ZrPI, freestanding sheet, biaxially strained in plane by +1% | PET-MAD-S 1.6 (machine-learned potential) | energy relative to the unstrained cell 1.987 meV/atom | mean in-plane stress, positive in tension 0.701 N/m
Rb$_{4}$ZrSe$_{4}$ [P$\bar{4}$3m], (110) in-plane biaxial strain of +2%, no out-of-plane cell relaxation | PET-OMat-S (machine-learned potential) | energy relative to the unstrained cell 2.663 meV/atom | mean in-plane stress, positive in tension 0.504 GPa
MgZnIn$_{4}$O$_{8}$ [F$\bar{4}$3m], (001) in-plane biaxial strain of -3%, no out-of-plane cell relaxation | PBE | energy relative to the unstrained cell 24.57 meV/atom | mean in-plane stress, positive in tension -10.17 GPa
LaPd$_{5}$ [P6/mmm], -3% biaxial strain parallel to (0001) | PET-MAD-S 1.6 (machine-learned potential) | energy relative to the unstrained cell 25.88 meV/atom | mean in-plane stress, positive in tension -7.912 GPa
WC-type MoN [P-6m2], +1% uniaxial strain along [1-100] | PET-MAD-S 1.6 (machine-learned potential) | energy relative to the unstrained cell 0.986 meV/atom | uniaxial stress, positive in tension 3.148 GPa
Al$_{2}$O$_{3}$ (aluminium oxide) [Pna2$_{1}$], (001) in-plane biaxial strain of +2%, no out-of-plane cell relaxation | PET-OMat-S+D3(BJ) (machine-learned potential) | energy relative to the unstrained cell 11.63 meV/atom | mean in-plane stress, positive in tension 9.804 GPa
In$_{3}$GaSbP$_{3}$ [R3m], -0.5% biaxial strain parallel to (0001) | LDA | energy relative to the unstrained cell 0.556 meV/atom | mean in-plane stress, positive in tension -0.661 GPa
HfZrSnS$_{6}$ [P3m1], +0.75% biaxial strain parallel to (0001) | PBE+D3(BJ) | energy relative to the unstrained cell 1.145 meV/atom | mean in-plane stress, positive in tension 1.179 GPa
ordered CsCl$_{0.5}$Br$_{0.5}$ [P4mm], -1% biaxial strain parallel to (001) | PBE | energy relative to the unstrained cell 1.116 meV/atom | mean in-plane stress, positive in tension -0.340 GPa
WSiC$_{2}$ [P6$_{3}$mc], uniaxially strained by -1.5% along [11$\bar{2}$0] | CHGNet 0.3.0 (machine-learned potential) | energy relative to the unstrained cell 1.266 meV/atom | uniaxial stress, positive in tension -2.151 GPa
CoO (cobaltous oxide) [I$\bar{4}$m2], applied [110]–[001] shear of +2.4% | rigid-ion Morse (force field) (remark: doubtful) | energy relative to the unstrained cell 1.332 meV/atom | shear stress 1.481 GPa
Mo3InTe3 [P63/m], +3% biaxial strain in the (0001) plane, other dimensions held | PET-OMAD-S (machine-learned potential) | energy relative to the unstrained cell 8.114 meV/atom | mean in-plane stress, positive in tension 1.571 GPa
Cu2CdSnO4 [C2/m], -2.4% biaxial strain in the (100) plane | SevenNet-0+D3(BJ) (machine-learned potential) | energy relative to the unstrained cell 7.900 meV/atom | mean in-plane stress, positive in tension -3.828 GPa
YAlO$_{3}$ (yttrium monoaluminate) [R$\bar{3}$], +1% biaxial strain parallel to (0001) | PET-OMAD-S (machine-learned potential) | energy relative to the unstrained cell 2.898 meV/atom | mean in-plane stress, positive in tension 4.027 GPa
Mn$_{2}$PtPd$_{5}$ [P4/mmm], (110) in-plane biaxial strain of +1.6%, no out-of-plane cell relaxation | PET-OMat-S (machine-learned potential) | energy relative to the unstrained cell 7.665 meV/atom | mean in-plane stress, positive in tension 4.967 GPa
Mg$_{2}$ZnO$_{3}$ [C2/m], -1% biaxial strain parallel to (001) | SevenNet-0 (machine-learned potential) | energy relative to the unstrained cell 1.727 meV/atom | mean in-plane stress, positive in tension -2.863 GPa